DFT results

Q: What does G0W0@r2SCAN give for Ti$_{4}$SnO$_{10}$ (P4$_{2}$/mnm, No. 136)?
A: The calculated difference between the direct and fundamental G0W0 band gaps without excitonic effects is 0.00 eV.

Q: What does G0W0@r2SCAN give for LiAlMo2O8 (P-1)?
A: The calculated difference between the direct and fundamental G0W0 band gaps without excitonic effects is 0.03 eV.

Task: estimate the G0W0@r2SCAN result for Mg$_{2}$Ge$_{3}$O$_{8}$ (C2/m, No. 12).
Answer: calculated difference between the direct and fundamental G0W0 band gaps without excitonic effects 0.29 eV

Task: estimate the G0W0@r2SCAN result for K$_{2}$SnP$_{2}$ (Ibam, No. 72).
Answer: calculated difference between the direct and fundamental G0W0 band gaps without excitonic effects 0.14 eV

Task: estimate the G0W0@r2SCAN result for Cs$_{2}$CeO$_{3}$ (Cmc2$_{1}$, No. 36).
Answer: calculated difference between the direct and fundamental G0W0 band gaps without excitonic effects 0.00 eV

Q: What does G0W0@r2SCAN give for Mg$_{4}$ZnO$_{5}$ (C2/m, No. 12)?
A: The calculated difference between the direct and fundamental G0W0 band gaps without excitonic effects is 0.53 eV.

Task: estimate the G0W0@r2SCAN result for inverse spinel dizinc stannate (Imma, No. 74).
Answer: calculated difference between the direct and fundamental G0W0 band gaps without excitonic effects 0.03 eV

Task: estimate the G0W0@r2SCAN result for Mg3TeO6 (R3).
Answer: calculated difference between the direct and fundamental G0W0 band gaps without excitonic effects 0.13 eV

Task: estimate the G0W0@r2SCAN result for yttrium heptatantalate (YTa$_{7}$O$_{19}$) (P$\bar{6}$c2, No. 188).
Answer: calculated difference between the direct and fundamental G0W0 band gaps without excitonic effects 0.00 eV

Q: What does G0W0@r2SCAN give for Ruddlesden-Popper Ba2SnO4 (I4/mmm)?
A: The calculated difference between the direct and fundamental G0W0 band gaps without excitonic effects is 0.37 eV.

Q: What does G0W0@r2SCAN give for SrCd$_{2}$Cl$_{6}$ (Pbcn, No. 60)?
A: The calculated difference between the direct and fundamental G0W0 band gaps without excitonic effects is 0.00 eV.

Q: What does G0W0@r2SCAN give for Sr$_{4}$CdO$_{5}$ (I4/m, No. 87)?
A: The calculated difference between the direct and fundamental G0W0 band gaps without excitonic effects is 0.23 eV.

Task: estimate the G0W0@r2SCAN result for Ca$_{2}$NbO$_{4}$Cl (Pbcm, No. 57).
Answer: calculated difference between the direct and fundamental G0W0 band gaps without excitonic effects 0.08 eV

Task: estimate the G0W0@r2SCAN result for La3YO6 (R-3).
Answer: calculated difference between the direct and fundamental G0W0 band gaps without excitonic effects 0.03 eV

Q: What does G0W0@r2SCAN give for BaZn$_{2}$O$_{3}$ (Immm, No. 71)?
A: The calculated difference between the direct and fundamental G0W0 band gaps without excitonic effects is 0.57 eV.

Q: What does G0W0@r2SCAN give for orthorhombic silicon diphosphide (Pbam, No. 55)?
A: The calculated difference between the direct and fundamental G0W0 band gaps without excitonic effects is 0.00 eV.

Q: What does G0W0@r2SCAN give for Na$_{3}$SbSe$_{3}$ (P2$_{1}$3, No. 198)?
A: The calculated difference between the direct and fundamental G0W0 band gaps without excitonic effects is 0.09 eV.

Q: What does G0W0@r2SCAN give for C$_{6}$H$_{8}$N$_{4}$S (P2$_{1}$/c, No. 14)?
A: The calculated difference between the direct and fundamental G0W0 band gaps without excitonic effects is 0.00 eV.

Q: What does G0W0@r2SCAN give for Zr$_{5}$Ti$_{7}$O$_{24}$ (Pc, No. 7)?
A: The calculated difference between the direct and fundamental G0W0 band gaps without excitonic effects is 0.01 eV.

Q: What does G0W0@r2SCAN give for monoclinic zirconium(IV) molybdate (C2/c, No. 15)?
A: The calculated difference between the direct and fundamental G0W0 band gaps without excitonic effects is 0.12 eV.

Task: estimate the G0W0@r2SCAN result for delafossite silver indium oxide.
Answer: calculated difference between the direct and fundamental G0W0 band gaps without excitonic effects 0.89 eV

Task: estimate the G0W0@r2SCAN result for cadmium metastannate (CdSnO$_{3}$) (Pnma, No. 62).
Answer: calculated difference between the direct and fundamental G0W0 band gaps without excitonic effects 0.00 eV

Task: estimate the G0W0@r2SCAN result for calcium monoaluminate (CaAl$_{2}$O$_{4}$) (P2$_{1}$/m, No. 11).
Answer: calculated difference between the direct and fundamental G0W0 band gaps without excitonic effects 0.00 eV

Task: estimate the G0W0@r2SCAN result for Ba$_{3}$SrNb$_{2}$O$_{9}$ (P$\bar{3}$m1, No. 164).
Answer: calculated difference between the direct and fundamental G0W0 band gaps without excitonic effects 0.04 eV

Task: estimate the G0W0@r2SCAN result for calcite-type indium(III) borate.
Answer: calculated difference between the direct and fundamental G0W0 band gaps without excitonic effects 0.49 eV

Q: What does G0W0@r2SCAN give for Y$_{3}$ScO$_{6}$ (Ia$\bar{3}$, No. 206)?
A: The calculated difference between the direct and fundamental G0W0 band gaps without excitonic effects is 0.00 eV.

Task: estimate the G0W0@r2SCAN result for barium digermanate (BaGe$_{2}$O$_{5}$) (Cmce, No. 64).
Answer: calculated difference between the direct and fundamental G0W0 band gaps without excitonic effects 0.00 eV

Task: estimate the G0W0@r2SCAN result for Sc3InS6 (R3).
Answer: calculated difference between the direct and fundamental G0W0 band gaps without excitonic effects 0.38 eV

Q: What does G0W0@r2SCAN give for Mo$_{2}$Te$_{3}$Se (P3m1, No. 156)?
A: The calculated difference between the direct and fundamental G0W0 band gaps without excitonic effects is 0.09 eV.

Task: estimate the G0W0@r2SCAN result for K2HfF6 (C2/c).
Answer: calculated difference between the direct and fundamental G0W0 band gaps without excitonic effects 0.13 eV

Task: estimate the G0W0@r2SCAN result for layered perovskite distrontium titanate.
Answer: calculated difference between the direct and fundamental G0W0 band gaps without excitonic effects 0.29 eV

Task: estimate the G0W0@r2SCAN result for magnesium zirconium trioxide (MgZrO$_{3}$) (R$\bar{3}$, No. 148).
Answer: calculated difference between the direct and fundamental G0W0 band gaps without excitonic effects 0.01 eV